Relaxed structures from a DFT study of these cases:
- an O vacancy with added F near the interface of Al2O3 on cation-terminated In0.5Ga0.5As(001)
- an O vacancy near the interface of Al2O3 on cation-terminated In0.5Ga0.5As(001)

They can include metastable forms and reference structures, such as a clean host or a free molecule. Learned potentials proposed many of the starting structures, and made any amorphous part.

A periodic cell (Al58As48FGa28H2In28O97, charge -1), relaxed in r2SCAN:
262
Lattice="11.849 0 0 0 11.7451 0 0.4268 0.5867 31.418" pbc="T T T"
In 6.524 5.635 0.025
In 0.465 0.13 0.064
Ga 9.093 3.14 0.096
O 7.873 10.609 0.136
Ga 2.67 3.306 0.246
In 11.441 6.602 0.278
In 6.132 0.074 0.467
Ga 8.97 9.281 0.844
Ga 2.905 9.178 0.859
As 4.403 4.721 1.523
As 7.67 1.804 1.667
As 10.274 4.698 1.661
As 1.704 1.655 1.833
As 1.569 7.455 1.827
As 7.552 7.456 1.751
As 10.563 10.764 1.885
As 4.441 10.61 2.015
In 0.065 3.197 3.13
In 5.946 3.251 3.092
Ga 9.042 0.342 3.233
Ga 3.127 6.061 3.193
Ga 8.904 6.052 3.249
In 6.017 8.94 3.296
In 0.096 9.093 3.319
Ga 3.026 0.321 3.405
As 1.725 4.597 4.634
As 7.671 10.5 4.631
As 4.496 1.758 4.722
As 10.344 1.798 4.723
As 7.558 4.594 4.703
As 4.369 7.548 4.742
As 10.333 7.529 4.678
As 1.716 10.504 4.8
In 6.068 0.197 6.145
In 0.131 6.075 6.127
Ga 8.992 9.02 6.141
In 11.919 0.259 6.181
Ga 3.073 3.169 6.166
Ga 8.956 3.175 6.199
In 6.01 6.088 6.191
Ga 3.057 9.026 6.241
As 1.716 1.694 7.633
As 10.375 4.617 7.622
As 7.635 7.562 7.628
As 4.466 10.488 7.641
As 10.348 10.473 7.621
As 7.637 1.66 7.655
As 4.428 4.603 7.651
As 1.695 7.528 7.656
Ga 3.077 0.2 9.093
Ga 8.998 0.172 9.118
In 6.032 3.129 9.125
In 11.95 3.132 9.123
Ga 3.073 6.057 9.114
Ga 9.018 6.079 9.086
In 6.04 9.01 9.131
In 11.924 8.992 9.113
As 1.699 10.463 10.535
As 4.45 1.636 10.574
As 10.383 1.616 10.58
As 1.702 4.609 10.579
As 7.671 4.601 10.551
As 4.469 7.485 10.569
As 10.368 7.495 10.599
As 7.653 10.447 10.601
Ga 3.072 3.117 12.005
Ga 9.019 3.106 12.026
Ga 3.053 8.954 11.964
In 6.12 6.068 12.077
In 11.981 6.051 12.114
Ga 8.979 8.926 12.076
In 6.08 11.948 12.071
In 11.959 11.873 12.083
As 4.495 4.544 13.44
As 4.438 10.386 13.38
As 1.714 1.662 13.476
As 7.682 1.681 13.528
As 10.396 4.517 13.534
As 1.734 7.561 13.535
As 10.347 10.366 13.522
As 7.681 7.487 13.637
Ga 3.086 11.843 14.8
Ga 3.206 6.07 14.876
In 6.04 3.122 15.017
In 5.96 9.001 14.993
Ga 8.993 11.852 14.969
In 11.932 3.016 15.055
Ga 9.055 5.894 15.096
In 11.888 8.909 15.081
As 4.554 1.376 16.304
As 1.936 4.469 16.264
As 1.699 10.52 16.313
As 7.474 10.591 16.424
As 10.412 1.426 16.52
As 4.552 7.361 16.482
As 7.634 4.466 16.579
As 10.468 7.313 16.625
Ga 3.151 2.779 17.642
Ga 8.591 8.727 17.596
Ga 3.005 8.875 17.613
Ga 8.93 2.787 17.939
In 0.633 5.938 17.886
In 6.845 6.696 17.874
In 0.52 0.377 18.045
O 1.487 7.847 18.225
In 6.076 0.473 18.32
O 1.593 2.151 18.555
O 7.885 1.505 18.915
O 4.381 3.407 18.892
H 9.764 3.639 18.941
O 3.256 9.961 19.015
F 5.922 8.455 19.121
O 8.574 9.918 19.213
O 4.146 0.882 19.532
O 3.472 6.108 19.477
O 0.71 4.735 19.691
Al 4.694 4.929 19.685
Al 0.901 8.415 19.743
O 6.226 5.84 19.786
O 11.222 9.258 19.818
Al 1.155 3.042 20.012
Al 7 9.501 19.994
O 5.856 10.81 20.014
O 11.654 11.677 19.95
Al 10.066 10.643 20.104
Al 4.045 10.967 20.154
Al 4.371 2.353 20.538
Al 8.039 1.53 20.733
O 11.855 7.141 20.681
O 11.497 2.538 20.794
O 6.293 2.244 20.869
Al 3.177 6.919 20.941
O 2.257 8.395 20.898
O 9.597 0.542 21.049
O 2.601 3.047 21.039
Al 0.513 5.592 21.211
O 4.799 4.111 21.313
Al 6.235 6.774 21.328
O 7.202 8.307 21.316
Al 11.458 0.844 21.542
O 8.595 3.164 21.463
Al 10.885 8.477 21.484
O 9.533 9.745 21.587
O 3.182 10.722 21.795
Al 10.324 3.343 21.907
Al 6.726 3.767 21.86
O 2.182 5.745 21.926
O 4.597 7.025 21.973
O 7.41 12.016 21.964
O 4.318 1.295 22.142
O 10.973 4.994 22.156
O 1.255 1.008 22.357
Al 3.103 4.175 22.381
O 6.963 5.514 22.362
Al 2.155 9.342 22.41
O 9.828 7.478 22.529
O 0.325 9.197 22.511
Al 6.005 1.167 22.565
Al 8.435 8.657 22.615
Al 2.886 0.465 22.793
Al 9.017 11.517 22.803
O 10.89 11.563 23.045
O 11.027 2.471 23.276
O 6.549 2.775 23.32
Al 10.304 6.065 23.456
O 1.623 3.837 23.564
O 2.871 8.171 23.591
O 4.182 4.829 23.656
Al 1.025 2.155 23.752
Al 3.819 6.638 23.758
O 8.525 10.054 23.786
Al 11.837 10.348 23.844
O 8.87 1.231 23.938
O 7.587 7.751 23.936
Al 7.314 6.035 24.043
O 1.804 10.407 24.079
O 8.985 5.231 24.243
O 2.807 1.375 24.335
O 6.169 0.543 24.359
O 11.763 6.418 24.416
Al 7.356 1.844 24.557
Al 1.201 5.166 24.712
O 5.253 6.858 24.755
Al 10.331 1.742 24.881
Al 2.405 9.035 25.07
O 12.111 1.5 25.21
Al 5.042 4.755 25.221
O 6.814 4.85 25.249
O 2.648 5.995 25.237
Al 8.166 9 25.182
O 11.032 9.625 25.234
O 6.346 9.613 25.44
O 9.491 7.639 25.601
Al 8.548 4.186 25.714
Al 11.405 7.828 25.704
O 10.245 3.406 25.802
Al 6.077 11.308 25.832
Al 3.703 1.537 25.855
O 4.623 3.111 25.944
Al 5.398 8.209 25.906
O 7.832 2.565 26.047
O 1.252 8.361 26.197
O 3.727 8.813 26.201
O 9.765 0.548 26.269
O 1.051 4.351 26.293
O 4.578 11.879 26.529
Al 10.296 10.559 26.706
Al 0.757 1.095 26.818
O 8.603 9.756 26.757
O 4.542 5.42 26.91
Al 2.636 5.154 27.003
O 11.163 6.593 27.045
O 2.408 1.543 27.109
Al 11.441 3.708 27.087
Al 9.398 6.686 27.075
O 6.59 7.522 27.09
O 12.109 11.224 27.061
O 6.951 12.099 27.204
Al 8.468 1.318 27.35
O 8.729 5.083 27.261
Al 2.615 8.147 27.578
Al 4.866 3.716 27.715
O 11.57 2.107 27.863
O 1.942 6.501 27.971
Al 5.613 6.374 28.126
Al 7.651 8.866 28.075
O 3.112 3.859 28.201
O 10.849 9.477 28.211
Al 12.136 6.24 28.44
O 4.185 7.62 28.392
Al 5.431 12.168 28.35
O 4.925 2.147 28.456
O 8.803 2.696 28.526
O 6.278 4.654 28.469
O 8.883 7.486 28.495
O 6.097 9.743 28.499
Al 12.232 10.452 28.611
Al 3.093 2 28.744
Al 8.018 4.248 28.718
O 11.777 4.53 28.687
O 1.98 9.571 28.678
O 9.244 12.078 28.813
O 3.732 11.944 29.144
Al 10.574 1.433 29.214
Al 5.204 8.593 29.447
Al 10.023 8.502 29.47
O 8.477 9.531 29.549
O 11.465 7.211 29.68
O 11.759 11.798 29.718
O 6.18 7.131 29.759
Al 3.042 10.513 29.761
Al 8.08 11.189 29.787
O 6.533 12.082 29.833
O 1.731 2.156 29.909
Al 0.649 3.559 30.018
O 8.326 4.759 30.439
O 10.898 2.697 30.558
O 4.18 9.406 30.59
H 4.129 3.252 30.682
O 1.5 4.66 31.082
O 10.475 8.813 31.197
O 2.144 10.799 31.246

A periodic cell (Al58As48FGa28H2In28O97, net moment 1 μB), relaxed in r2SCAN:
262
Lattice="11.849 0 0 0 11.7451 0 0.4268 0.5867 31.418" pbc="T T T"
In 6.523 5.637 0.025
In 0.463 0.127 0.066
Ga 9.092 3.142 0.102
O 7.879 10.611 0.141
Ga 2.666 3.309 0.245
In 11.438 6.604 0.28
In 6.132 0.071 0.471
Ga 2.903 9.175 0.861
Ga 8.973 9.282 0.852
As 4.4 4.723 1.522
As 7.667 1.805 1.669
As 10.272 4.701 1.665
As 1.702 1.657 1.832
As 1.565 7.455 1.831
As 7.55 7.458 1.753
As 10.564 10.767 1.891
As 4.437 10.611 2.015
In 0.063 3.199 3.126
In 5.942 3.253 3.089
Ga 9.039 0.346 3.233
Ga 3.124 6.062 3.191
Ga 8.901 6.055 3.249
In 6.014 8.941 3.293
In 0.096 9.095 3.321
Ga 3.023 0.324 3.404
As 1.721 4.599 4.634
As 7.666 10.503 4.63
As 4.492 1.763 4.723
As 10.34 1.804 4.723
As 7.553 4.597 4.703
As 10.327 7.535 4.681
As 4.365 7.552 4.741
As 1.714 10.508 4.801
In 6.064 0.201 6.137
In 0.127 6.08 6.119
Ga 8.987 9.027 6.137
In 11.915 0.265 6.174
Ga 3.068 3.174 6.162
Ga 8.951 3.182 6.193
In 6.006 6.093 6.184
Ga 3.055 9.03 6.236
As 1.71 1.699 7.633
As 4.423 4.611 7.65
As 10.369 4.625 7.62
As 7.626 7.57 7.628
As 4.461 10.495 7.639
As 10.343 10.483 7.62
As 7.632 1.665 7.651
As 1.691 7.532 7.653
Ga 3.072 0.206 9.083
Ga 8.993 0.183 9.109
In 6.025 3.134 9.111
In 11.944 3.14 9.113
Ga 3.067 6.064 9.106
Ga 9.012 6.089 9.074
In 6.032 9.018 9.125
In 11.921 9 9.097
As 7.665 4.608 10.542
As 1.692 10.469 10.532
As 4.442 1.644 10.569
As 10.377 1.628 10.581
As 1.698 4.615 10.575
As 4.453 7.498 10.572
As 10.364 7.506 10.59
As 7.646 10.459 10.598
Ga 3.061 3.117 11.993
Ga 9.014 3.125 12.012
Ga 3.038 8.967 11.963
In 6.108 6.071 12.052
In 11.977 6.062 12.092
Ga 8.983 8.944 12.054
In 11.959 11.886 12.07
In 6.07 11.959 12.058
As 4.486 4.549 13.429
As 4.426 10.402 13.381
As 1.708 1.668 13.482
As 7.675 1.7 13.521
As 10.399 4.532 13.527
As 1.707 7.574 13.545
As 10.347 10.379 13.519
As 7.676 7.498 13.607
Ga 3.171 6.055 14.844
Ga 3.079 11.854 14.806
Ga 9 11.88 14.94
In 11.915 3.017 15.048
In 6.012 3.117 15.004
Ga 9.055 5.937 15.048
In 5.965 9.004 14.952
In 11.874 8.935 15.099
As 4.548 1.38 16.319
As 1.921 4.471 16.259
As 1.698 10.535 16.34
As 4.517 7.384 16.428
As 7.429 10.647 16.384
As 10.413 1.421 16.527
As 7.7 4.436 16.524
As 10.444 7.297 16.66
Ga 8.733 8.934 17.5
Ga 3.147 2.795 17.643
Ga 3.002 8.883 17.614
In 6.69 6.545 17.766
In 0.687 5.929 17.936
Ga 8.951 2.763 17.969
In 0.524 0.395 18.071
O 1.483 7.862 18.227
In 6.06 0.487 18.35
O 1.603 2.162 18.568
F 6.362 8.53 18.788
O 7.885 1.498 18.928
O 4.376 3.405 18.904
H 9.752 3.647 18.963
O 3.366 9.899 19.031
O 8.677 9.977 19.155
O 3.425 6.098 19.49
O 4.18 0.853 19.558
O 0.716 4.732 19.716
Al 4.653 4.924 19.716
O 6.164 5.892 19.757
Al 0.905 8.407 19.756
O 11.255 9.282 19.835
Al 1.162 3.039 20.034
Al 7.128 9.535 19.977
O 5.895 10.753 20.005
O 11.682 11.709 19.984
Al 10.122 10.679 20.127
Al 4.088 10.934 20.185
Al 4.377 2.34 20.561
O 11.845 7.133 20.672
Al 8.041 1.529 20.751
O 11.496 2.553 20.799
O 6.294 2.24 20.877
O 2.253 8.394 20.906
Al 3.162 6.913 20.963
O 9.603 0.551 21.064
O 2.611 3.039 21.054
Al 0.502 5.591 21.236
O 4.802 4.106 21.326
Al 6.231 6.77 21.334
O 7.199 8.301 21.269
O 8.591 3.163 21.474
Al 10.881 8.475 21.485
Al 11.457 0.877 21.594
O 9.507 9.733 21.553
O 3.197 10.707 21.804
Al 10.32 3.347 21.92
Al 6.728 3.753 21.88
O 2.172 5.741 21.948
O 4.594 7.019 21.97
O 7.408 12.005 21.963
O 4.323 1.278 22.156
O 10.964 4.995 22.178
O 1.266 1.004 22.372
Al 3.093 4.167 22.405
O 6.961 5.508 22.352
Al 2.151 9.338 22.423
O 9.823 7.477 22.523
O 0.318 9.183 22.52
Al 6.007 1.15 22.59
Al 8.426 8.65 22.604
Al 2.89 0.446 22.812
Al 9.012 11.518 22.818
O 10.883 11.541 23.049
O 11.031 2.426 23.256
O 6.547 2.761 23.334
Al 10.289 6.076 23.475
O 1.616 3.831 23.576
O 2.87 8.164 23.595
O 4.181 4.82 23.667
Al 1.045 2.141 23.775
Al 3.809 6.628 23.785
O 8.526 10.043 23.774
O 8.865 1.23 23.943
O 7.577 7.747 23.912
Al 11.834 10.335 23.855
Al 7.292 6.033 24.047
O 1.807 10.404 24.075
O 8.968 5.227 24.24
O 2.809 1.369 24.347
O 6.175 0.527 24.367
O 11.758 6.419 24.42
Al 7.353 1.834 24.579
Al 1.193 5.166 24.723
O 5.263 6.853 24.751
Al 10.33 1.733 24.89
Al 2.407 9.03 25.076
O 12.109 1.494 25.219
Al 5.041 4.729 25.232
O 6.808 4.836 25.248
O 2.644 5.994 25.238
Al 8.163 8.991 25.177
O 11.026 9.617 25.242
O 6.348 9.601 25.434
O 9.482 7.624 25.587
Al 8.546 4.183 25.714
Al 11.404 7.826 25.711
O 10.248 3.404 25.788
Al 6.077 11.291 25.844
Al 3.702 1.523 25.874
Al 5.398 8.202 25.911
O 4.627 3.092 25.952
O 7.835 2.563 26.06
O 1.251 8.359 26.198
O 3.727 8.804 26.203
O 9.76 0.542 26.269
O 1.049 4.348 26.298
O 4.574 11.861 26.534
Al 10.29 10.554 26.716
Al 0.753 1.089 26.831
O 8.6 9.747 26.752
O 4.54 5.408 26.909
Al 2.634 5.146 27.016
O 11.157 6.595 27.047
O 2.405 1.534 27.119
Al 11.435 3.704 27.09
Al 9.391 6.683 27.074
O 6.591 7.511 27.088
O 12.104 11.217 27.065
O 6.949 12.094 27.207
O 8.731 5.076 27.261
Al 8.467 1.311 27.36
Al 2.612 8.142 27.584
Al 4.867 3.706 27.726
O 11.562 2.104 27.865
O 1.935 6.497 27.973
Al 5.613 6.367 28.128
Al 7.645 8.862 28.075
O 3.113 3.851 28.207
O 10.842 9.474 28.216
Al 12.129 6.238 28.445
O 4.183 7.609 28.391
Al 5.429 12.153 28.36
O 4.923 2.134 28.46
O 8.809 2.691 28.533
O 6.279 4.646 28.469
O 8.878 7.484 28.493
O 6.084 9.737 28.484
Al 12.227 10.448 28.618
Al 8.02 4.242 28.723
O 11.771 4.527 28.687
O 1.976 9.565 28.68
Al 3.091 1.992 28.756
O 9.244 12.071 28.813
Al 10.567 1.436 29.22
O 3.728 11.937 29.151
Al 5.199 8.589 29.445
Al 10.016 8.498 29.474
O 8.465 9.525 29.551
O 11.457 7.208 29.683
O 11.755 11.798 29.72
O 6.182 7.13 29.756
Al 3.037 10.506 29.765
Al 8.084 11.185 29.795
O 6.533 12.07 29.837
O 1.726 2.155 29.914
Al 0.644 3.559 30.023
O 8.325 4.758 30.442
O 10.895 2.698 30.563
O 4.176 9.4 30.591
H 4.126 3.253 30.683
O 1.496 4.662 31.082
O 10.472 8.815 31.199
O 2.139 10.793 31.249

A periodic cell (Al58As48FGa28H2In28O97, charge +1), relaxed in r2SCAN:
262
Lattice="11.849 0 0 0 11.7451 0 0.4268 0.5867 31.418" pbc="T T T"
In 6.536 5.628 0.025
In 0.474 0.103 0.07
Ga 9.103 3.13 0.108
O 7.897 10.595 0.139
Ga 2.672 3.308 0.248
In 11.438 6.605 0.282
In 6.147 0.058 0.463
Ga 2.924 9.165 0.868
Ga 8.991 9.275 0.863
As 4.395 4.741 1.521
As 7.661 1.809 1.667
As 10.269 4.71 1.669
As 1.695 1.665 1.833
As 1.56 7.465 1.839
As 7.548 7.468 1.754
As 10.565 10.779 1.898
As 4.438 10.629 2.014
In 0.066 3.22 3.125
In 5.938 3.271 3.081
Ga 9.037 0.369 3.232
Ga 3.121 6.083 3.195
Ga 8.899 6.075 3.25
In 6.017 8.964 3.289
In 0.101 9.115 3.326
Ga 3.024 0.35 3.401
As 1.706 4.637 4.642
As 7.653 10.543 4.633
As 4.478 1.803 4.726
As 10.326 1.844 4.722
As 7.536 4.631 4.701
As 4.351 7.595 4.739
As 10.312 7.575 4.684
As 1.704 10.551 4.802
In 6.054 0.25 6.135
In 0.113 6.13 6.119
Ga 8.976 9.08 6.137
In 11.906 0.316 6.165
Ga 3.056 3.222 6.163
Ga 8.939 3.234 6.187
In 5.993 6.141 6.173
Ga 3.047 9.085 6.232
As 7.609 1.734 7.649
As 1.687 1.761 7.637
As 10.341 4.692 7.624
As 1.668 7.604 7.649
As 7.599 7.633 7.624
As 4.437 10.566 7.646
As 10.324 10.555 7.621
As 4.399 4.681 7.651
Ga 3.05 0.286 9.087
Ga 8.978 0.271 9.099
In 6.008 3.213 9.102
In 11.925 3.217 9.104
Ga 3.039 6.145 9.096
Ga 8.983 6.169 9.07
In 6.007 9.085 9.115
In 11.911 9.086 9.091
As 10.343 1.734 10.586
As 4.404 1.754 10.573
As 1.66 4.714 10.572
As 7.622 4.707 10.552
As 4.41 7.589 10.575
As 10.341 7.599 10.58
As 1.66 10.567 10.55
As 7.616 10.55 10.575
In 6.047 0.317 12.018
Ga 3.026 3.242 11.993
Ga 8.991 3.251 12.01
Ga 2.999 9.057 11.967
Ga 8.968 9.063 12.014
In 11.937 0.27 12.072
In 6.036 6.151 12.056
In 11.934 6.155 12.089
As 4.391 10.525 13.36
As 1.654 1.838 13.491
As 7.631 1.824 13.489
As 4.41 4.671 13.49
As 10.312 10.498 13.503
As 10.353 4.664 13.569
As 7.653 7.6 13.554
As 1.659 7.663 13.563
Ga 3.069 0.289 14.745
Ga 8.997 0.313 14.881
Ga 3.04 6.128 14.925
In 6.008 9.153 14.855
In 5.972 3.206 14.993
In 11.924 3.225 15.112
Ga 9.007 6.117 15.054
In 11.8 9.009 15.074
As 1.602 10.728 16.21
As 4.491 1.5 16.328
As 7.422 10.806 16.312
As 4.488 7.619 16.359
As 10.371 1.581 16.511
As 7.674 4.539 16.517
As 1.766 4.725 16.495
As 10.367 7.453 16.728
Ga 2.896 9.1 17.416
Ga 8.894 9.282 17.412
Ga 3.071 2.93 17.64
In 6.264 6.318 17.73
In 0.44 0.498 18.039
Ga 8.896 2.817 18.022
O 1.536 8.036 18.158
In 6.057 0.472 18.287
In 0.576 6.192 18.359
F 7.271 8.212 18.455
O 1.633 2.137 18.597
O 7.864 1.491 18.93
O 4.351 3.351 18.946
H 9.641 3.718 19.039
O 2.829 10.052 19.098
O 8.772 10.136 19.108
O 3.358 6.028 19.519
O 4.335 0.721 19.607
Al 1.373 9.017 19.599
O 5.75 10.277 19.683
O 0.756 4.621 19.797
Al 4.569 4.845 19.817
O 6.061 5.86 19.767
O 11.513 9.339 19.836
Al 7.259 9.402 19.85
O 11.698 11.766 19.974
Al 1.174 2.952 20.093
Al 10.232 10.653 20.149
Al 4.054 10.809 20.163
O 11.824 6.956 20.478
Al 4.397 2.255 20.599
Al 8.035 1.474 20.754
O 11.482 2.503 20.822
O 6.299 2.203 20.898
O 2.287 8.334 20.95
Al 3.113 6.825 21.013
O 9.596 0.481 21.107
O 2.631 2.934 21.102
O 7.235 8.21 21.173
Al 0.483 5.512 21.28
Al 11.033 8.336 21.339
O 4.783 4.027 21.386
Al 6.221 6.719 21.358
O 9.593 9.531 21.392
O 8.591 3.091 21.506
Al 11.453 0.858 21.659
O 3.222 10.619 21.808
Al 6.741 3.683 21.921
O 7.364 11.902 21.905
Al 10.319 3.287 21.955
O 2.152 5.667 22.011
O 4.579 6.932 21.979
O 4.334 1.19 22.179
O 10.979 4.908 22.251
O 6.953 5.44 22.347
O 1.282 0.925 22.395
Al 3.088 4.079 22.459
O 9.929 7.389 22.47
Al 8.531 8.543 22.507
O 0.36 9.054 22.521
Al 2.18 9.251 22.479
Al 6.013 1.07 22.623
Al 9.004 11.487 22.816
Al 2.901 12.101 22.836
O 10.884 11.426 23.019
O 11.036 2.295 23.244
O 6.546 2.681 23.362
Al 10.295 6.032 23.511
O 1.623 3.744 23.614
O 2.907 8.095 23.635
O 4.187 4.743 23.708
O 8.58 9.955 23.669
Al 1.076 2.052 23.81
Al 3.827 6.552 23.828
O 7.628 7.681 23.82
Al 11.829 10.219 23.826
O 8.856 1.162 23.946
Al 7.271 5.988 24.052
O 1.817 10.329 24.069
O 8.959 5.171 24.238
O 2.824 1.286 24.368
O 11.778 6.358 24.445
O 6.2 12.186 24.377
Al 7.352 1.765 24.616
Al 1.203 5.104 24.743
O 5.321 6.809 24.723
Al 10.333 1.668 24.909
Al 8.195 8.93 25.102
Al 2.427 8.975 25.104
O 12.112 1.433 25.239
O 6.816 4.766 25.247
O 11.039 9.546 25.24
Al 5.061 4.614 25.254
O 2.654 5.938 25.255
O 6.378 9.53 25.388
O 9.492 7.548 25.549
Al 8.556 4.133 25.713
Al 11.426 7.763 25.716
O 10.263 3.352 25.776
Al 3.714 1.442 25.9
Al 5.42 8.148 25.901
Al 6.098 11.207 25.861
O 4.655 2.999 25.974
O 7.856 2.51 26.075
O 1.267 8.307 26.216
O 3.752 8.741 26.219
O 1.059 4.291 26.317
O 9.764 12.231 26.27
O 4.589 11.778 26.54
O 8.609 9.687 26.698
Al 10.302 10.496 26.709
Al 0.757 1.034 26.852
O 4.554 5.34 26.903
Al 2.643 5.091 27.035
O 2.412 1.474 27.133
Al 11.437 3.655 27.098
Al 9.394 6.639 27.06
O 11.159 6.556 27.057
O 6.593 7.455 27.081
O 12.111 11.16 27.069
O 6.964 12.039 27.205
O 8.743 5.027 27.258
Al 8.478 1.261 27.376
Al 2.619 8.083 27.607
Al 4.881 3.643 27.749
O 11.562 2.056 27.872
O 1.935 6.44 27.988
Al 7.642 8.823 28.041
Al 5.62 6.316 28.132
O 3.129 3.794 28.217
O 10.832 9.437 28.216
O 4.184 7.542 28.41
O 6.06 9.697 28.431
Al 5.434 12.078 28.365
O 4.934 2.068 28.474
O 8.821 2.649 28.545
O 6.289 4.598 28.479
Al 12.124 6.194 28.459
O 8.877 7.452 28.469
Al 12.223 10.4 28.63
Al 8.034 4.205 28.73
O 11.765 4.482 28.693
O 1.972 9.508 28.694
Al 3.1 1.935 28.77
O 9.254 12.03 28.818
Al 10.57 1.4 29.236
O 3.726 11.883 29.152
Al 5.205 8.552 29.435
Al 10 8.462 29.469
O 8.441 9.487 29.527
O 6.205 7.105 29.746
O 11.442 7.172 29.688
O 11.761 11.76 29.726
Al 3.034 10.457 29.772
Al 8.095 11.147 29.8
O 6.535 12.007 29.838
O 1.733 2.119 29.923
Al 0.65 3.525 30.031
O 8.339 4.741 30.441
O 10.902 2.667 30.576
O 4.19 9.365 30.592
H 4.139 3.248 30.695
O 1.5 4.645 31.073
O 10.468 8.809 31.187
O 2.145 10.765 31.256
